First-principles data

compound	case	method	atomic-sphere magnetic moment of the GeO group at t = 15.89 fs [μB]	atomic-sphere magnetic moment of the GeO group at t = 36.34 fs [μB]	atomic-sphere magnetic moment of the GeO group at t = 63.34 fs [μB]	atomic-sphere magnetic moment of the GeO group at t = 90.34 fs [μB]	atomic-sphere magnetic moment of the GeO group at t = 117.34 fs [μB]	atomic-sphere magnetic moment of the GeO group at t = 156.34 fs [μB]
initially bare Ge(100), with buckled dimers (p(2×2)), then modified (added O: 0.8 per nm²)	recoil ejection of GeO from the surface, kick along the outward normal to the group GeO as a whole with ligands that it shared with its neighbours, which has 2 Ge-Ge and 1 O-Ge bonds to the surface and whose Ge lies 0.07 Å below the highest atom, 1.28 nm² cell at 0 K, one trajectory after a recoil of 5.461 eV	r2SCAN molecular dynamics	0.00	0.00	0.18	0.33	0.14	0.05